DFT results

DFT (r2SCAN) run on Al1 Ca1 Ni1, (010)-oriented slab, slab thickness of about 8 Å, indexed in the ordered cell, Ni atoms nearest the surface replaced with Co finished: calculated bandgap = 0.00 eV
r2SCAN+D3(BJ)-ATM run on SrBiO2Br in P21/m finished: calculated bandgap = 3.98 eV